* CaCuAlSb₂ (P3m1), +1.5% biaxial strain in the (0001) plane, other dimensions held: SevenNet-0 (machine-learned potential) strain energy 4.384 meV/atom, direction-averaged in-plane stress σ_ip (positive for tension) 1.681 GPa
* LaLuAl2O6 (Imm2), -1.5% biaxial strain in the (100) plane, other dimensions held: DFT-PBEsol strain energy 8.108 meV/atom, direction-averaged in-plane stress σ_ip (positive for tension) -8.110 GPa
* Si₅C₃ (Cm), -2.4% biaxial strain in the (001) plane, other dimensions held: DFT (r2SCAN) (remark: doubtful) strain energy 16.52 meV/atom
* ZrS₂ (P3̄m1), -2.25% biaxial strain in the (0001) plane: DFT-PBEsol (remark: doubtful: it includes the strain energy of another functional's geometry) strain energy 9.278 meV/atom
* Ga₅P₃As₂ (R3m), -4.5% uniaxial strain along [1-100]: GFN1-xTB (tight binding) strain energy 14.07 meV/atom, uniaxial stress (+ tensile, − compressive) -4.306 GPa
* TaNbN₂ (Imm2), +2.4% biaxial strain in the (001) plane, other dimensions held: PET-OMat-S (machine-learned potential) strain energy 31.33 meV/atom, direction-averaged in-plane stress σ_ip (positive for tension) 17.89 GPa
* Li₂NbOsO₆ (R3), -1.6% biaxial strain in the (0001) plane: DFT-PBEsol (remark: doubtful) strain energy 3.367 meV/atom, direction-averaged in-plane stress σ_ip (positive for tension) -3.304 GPa
* Y₃SiN₄Br (P4̄3m), +1.5% shear strain between [110] and [001]: PET-MAD-S 1.6 (machine-learned potential) strain energy 0.621 meV/atom, tangential stress 0.793 GPa
* YTaO4 (C2/m), -3% uniaxial strain along [100]: PET-OMAD-S (machine-learned potential) strain energy 7.619 meV/atom, uniaxial stress (+ tensile, − compressive) -5.325 GPa
* Al4HfZrC5 (R3m), +1.5% uniaxial strain along [11-20], other dimensions held: MACE-MPA-0 (machine-learned potential) strain energy 2.890 meV/atom, uniaxial stress (+ tensile, − compressive) 4.948 GPa
* Pb₄SnSe₅ (I4/mmm), +0.8% uniaxial strain along [001]: DFT-PBE strain energy 0.634 meV/atom, uniaxial stress (+ tensile, − compressive) 0.867 GPa
* BaSrIrO₄ (I4mm), -2.4% biaxial strain in the (001) plane: MACE-MPA-0 (machine-learned potential) strain energy 12.24 meV/atom, direction-averaged in-plane stress σ_ip (positive for tension) -5.793 GPa
* YAH (YAlO₃), +1.5% biaxial strain in the (11-20) plane: PET-OMat-S (machine-learned potential) strain energy 4.363 meV/atom, direction-averaged in-plane stress σ_ip (positive for tension) 3.919 GPa
* MoWS₄ (C2/m), -1% biaxial strain in the (100) plane: MACE-MPA-0+D3(BJ) (machine-learned potential) strain energy 3.995 meV/atom, direction-averaged in-plane stress σ_ip (positive for tension) -3.643 GPa
* WSiC₂ (P3m1), +1% biaxial strain in the (0001) plane, other dimensions held: PET-OMat-S (machine-learned potential) strain energy 3.358 meV/atom, direction-averaged in-plane stress σ_ip (positive for tension) 4.519 GPa
* TaNbAl₁₀ (P312), +1.5% biaxial strain in the (0001) plane: DFT (r2SCAN) strain energy 4.060 meV/atom, direction-averaged in-plane stress σ_ip (positive for tension) 2.795 GPa
* HfSnGe4Si2O16 (Cm), -2% biaxial strain in the (100) plane: DFT-PBEsol strain energy 13.09 meV/atom, direction-averaged in-plane stress σ_ip (positive for tension) -10.38 GPa
* ScAlO3 (Cm), -2.4% uniaxial strain along [100], other dimensions held: DFT (r2SCAN) strain energy 4.572 meV/atom, uniaxial stress (+ tensile, − compressive) -5.675 GPa
* BaSrTi₂O₆ (Fm3̄m), +1.5% uniaxial strain along [111], other dimensions held: rigid-ion Morse (force field) strain energy 2.866 meV/atom, uniaxial stress (+ tensile, − compressive) 4.852 GPa
* ZrTi₃O₈ (Cm), +2.4% biaxial strain in the (100) plane: GFN1-xTB (tight binding) strain energy 6.745 meV/atom, direction-averaged in-plane stress σ_ip (positive for tension) 3.873 GPa
* half-Heusler YNiBi, +1.5% biaxial strain in the (001) plane: revPBE strain energy 5.670 meV/atom, direction-averaged in-plane stress σ_ip (positive for tension) 2.545 GPa
* Ba₂TiSnO₆ (P4/mmm), -1% uniaxial strain along [001]: DFT-PBEsol strain energy 1.130 meV/atom, uniaxial stress (+ tensile, − compressive) -2.554 GPa
* Sc2MnS4Cl2 (I4/mmm), +2.25% shear strain between [110] and [001]: MACE-MPA-0 (machine-learned potential) strain energy -1.558 meV/atom, tangential stress 0.321 GPa
* WMo (Cmmm), +2% biaxial strain in the (100) plane, other dimensions held: DFT (r2SCAN) (remark: doubtful: it includes the strain energy of another functional's geometry) strain energy 4.841 meV/atom
* AgCu2Al3 (Fmm2), -0.8% biaxial strain in the (001) plane: PET-OMat-S (machine-learned potential) strain energy 0.882 meV/atom, direction-averaged in-plane stress σ_ip (positive for tension) -1.187 GPa
* Sn2Ge3Si7 (Cm), +3% uniaxial strain along [001], other dimensions held: GFN1-xTB (tight binding) strain energy 8.861 meV/atom, uniaxial stress (+ tensile, − compressive) 3.775 GPa
* Sr2VNbO6 (P4/mmm), -2.25% biaxial strain in the (001) plane, other dimensions held: PET-OMat-S (machine-learned potential) strain energy 16.07 meV/atom, direction-averaged in-plane stress σ_ip (positive for tension) -9.211 GPa
* SnGeSi (Cm), +0.8% biaxial strain in the (001) plane: DFT-PBE strain energy 1.054 meV/atom, direction-averaged in-plane stress σ_ip (positive for tension) 0.890 GPa
* Hf₃TiSe₈, ultrathin sheet, +1% uniaxial strain in its plane, at right angles to a shortest lattice vector: rev-vdW-DF2 strain energy 0.834 meV/atom, σ_2D (uniaxial, tensile positive) 0.701 N/m
* Ge₂BiSbS₅ (R3m), -0.8% uniaxial strain along [0001]: rev-vdW-DF2 strain energy 0.212 meV/atom, uniaxial stress (+ tensile, − compressive) -0.292 GPa
* Ga4Al2Sb2PN3 (Pm), +2.4% uniaxial strain along [001], other dimensions held: DFT-PBEsol (remark: doubtful) strain energy 4.717 meV/atom
* Sn₅Si₇ (P3m1), +1.6% biaxial strain in the (10-10) plane, other dimensions held: DFT (LDA) strain energy 6.517 meV/atom, direction-averaged in-plane stress σ_ip (positive for tension) 2.501 GPa